First-principles data

When a (010) slab of IrNiO4 (~12 Å thick ({110} of the parent tetragonal lattice), outermost O replaced by N) is calculated with HSE06, the density of states within about 0.2 eV of the Fermi level is 0.118 states/eV per atom, the spin polarisation near the Fermi level is 26.41 % and the largest spin moment on one atom is 1.567 μB.
When Ga2S2Se [I4_1md] is calculated with HSE06, the lattice constant a is 6.926 Å and the lattice constant c is 10.56 Å.
We ran AM05 on Cu on the Zn site (Cu_Zn) in cubic zinc peroxide (site fraction 1/16) and found that its net spin moment of the cell is 1 μB and its largest spin moment on one atom is 0.509 μB.
When the neutral P self-interstitial (P_i) in TaNbMo5P7 [P3m1] (pure-element reservoirs, 42-atom supercell) is calculated with HSE06 (remark: doubtful: it includes the strain energy of another functional's geometry), the formation energy is 4.63 eV.
When Ge on the Al site (Ge_Al) in YScPt4Al2 [P-6m2] (site fraction 1/8) is calculated with AM05, the density of states within about 0.4 eV of the Fermi level is 0.493 states/eV per atom.
We ran optPBE-vdW on the LaCoPoO6(11-20) surface [P312] (10.4 Å thick film) (remark: doubtful: it includes the strain energy of another functional's geometry) and found that its surface energy is 0.99 J/m2.
When Mo2GaC MAX phase [P6_3/mmc] is calculated with PBEsol, the density of states within about 0.4 eV of the Fermi level is 0.582 states/eV per atom.
When Cd4ZnS4Te [Imm2] is calculated with TM, the computed band gap is 0.56 eV.
When NiCo3 [Pm-3m] is calculated with r²SCAN, the volume is 10.7 Å³/atom.
When the strontium hexafluorotitanate(001) surface [Fm-3m] (12.8 Å thick film) is calculated with HISS, the computed smallest direct gap is 7.911 eV.
When Zn on the Ga site (Zn_Ga) in Mo3GaSe3 [P6_3/m] (site fraction 1/4) is calculated with r2SCAN+rVV10 (remark: doubtful), the substitution energy is 0.52 eV.
We ran r²SCAN on the LaY2In6(10-10) surface [P6/mmm] (14.7 Å thick film) and found that its mean distance to the nearest neighbour is 3.055 Å, its distance between the film's outermost nuclei is 12.91 Å and its shortest distance between two atoms is 2.831 Å.
When the Mg3Zr4(0001) surface [P6_3/m] (9.9 Å thick film) is calculated with EAM (force field), the surface energy is 1.22 J/m2.
When the (11-20) surface of Sc2InSe [P63/mmc] (5.4 Å film) is calculated with PBEsol, the work function is 3.43 eV.
We ran r²SCAN on the Fe5Si(10-10) surface [P-3m1] (10.2 Å thick film) and found that its work function is 4.21 eV.
We ran r2SCAN-L on the Nb2CoAl3(10-10) surface [P6_3/mmc] (13.3 Å thick film) and found that its work function is 3.93 eV.
We ran PBEsol on the La3PtTe2(100) surface [I4/mmm] (8.9 Å thick film) and found that its density of states within about 0.2 eV of the Fermi level is 0.915 states/eV per atom.
We ran HSE06 on the ordered Mg0.5Cd0.5S(010) surface [Cm] (6.1 Å thick film) and found that its computed band gap is 3.40 eV.
When a neutral Zr-on-Y antisite defect (Zr_Y) (site 2 of 2) in Y2MnZrS6 [R3] (pure-element reservoirs, 30-atom supercell) is calculated with r²SCAN, the formation energy is 1.79 eV.
When Ga on the Hg site (Ga_Hg) in Cd3HgS3Se [Cm] (site fraction 1/4) is calculated with r2SCAN+D3(BJ), the computed widest gap near the Fermi level is 0.729 eV and the computed gap between filled and empty levels is 0.000 eV.
When P substituting for O (next to 3 Mg and 1 Ti) in inverse spinel Mg2TiO4 [Imma] (1 in 16) is calculated with B3LYP, the computed widest gap near the Fermi level is 1.125 eV, the net spin moment of the cell is 1 μB and the largest spin moment on one atom is 0.352 μB.
We ran r²SCAN on Ga substituting for Mg in antifluorite Mg2Ge [Fm-3m] (1 in 32) (remark: doubtful) and found that its net spin moment of the cell is 0.019 μB and its largest spin moment on one atom is 0.000 μB.
We ran HSE06 on the Cu2HgGeS2Se2(110) surface [Fmm2] (8.4 Å thick film) and found that its computed band gap is 0.18 eV.
When the MnAu2Sn6(100) surface [Immm] (9.0 Å thick film) is calculated with PBEsol, the computed band gap is 0.00 eV.
We ran AM05+U on CaFe2Si2 [Fmmm] and found that its computed band gap is 0.00 eV.
When TiTa2Nb3Ge3 [R3] is calculated with PBEsol, the formation energy is -0.03 eV/atom.
When a neutral Y-on-Pd antisite defect (Y_Pd) in YPd2Al [P6_3/mmc] (pure-element reservoirs, 32-atom supercell) is calculated with PET-MAD-S 1.6 (machine-learned potential), the formation energy is 2.81 eV.
We ran OFR2 on Ti on the Mo site (Ti_Mo) (site 2 of 3) in NbVMo6 [P4/mmm] (site fraction 1/24) (remark: doubtful: it includes the strain energy of another functional's geometry) and found that its substitution energy is -0.25 eV.
We ran PBEsol on the nickel digermanide(111) surface [Fm-3m] (13.1 Å thick film) and found that its density of states within about 0.2 eV of the Fermi level is 0.460 states/eV per atom.
We ran optB88-vdW on the CaLaAsSe(11-20) surface [R3m] (12.8 Å thick film) and found that its ionization potential is 3.88 eV.
When the Ba9Ga4(101) surface [I4/m] (10.4 Å thick film) is calculated with HISS, the computed band gap is 0.00 eV.
When the Sc2Ga3AlN6(010) surface [Cmmm] (19.2 Å thick film) is calculated with HSE06, the ionization potential is 4.26 eV.